Simulation summary

1. Hf₂BN (space group Cmcm), (100) facet, 8.3 Å film: mBEEF workfunction 3.91 eV
2. RhCr₂ (space group Fd3̄m), Ni_{Cr} defect, 1 in 16: PBEsol+DMFT largest long-lived d-shell local moment in the paramagnetic state 0.234 μ_B, largest instantaneous d-electron local moment 1.973 μ_B
3. ZrSnBr₆ (space group C2/m), atomically thin sheet, 1 layer: HISS+SOC ionization energy 7.08 eV
4. Al₄GaP₂As₃ (space group Imm2), (100) facet, 4.0 Å film: r2SCAN electron affinity χ 3.61 eV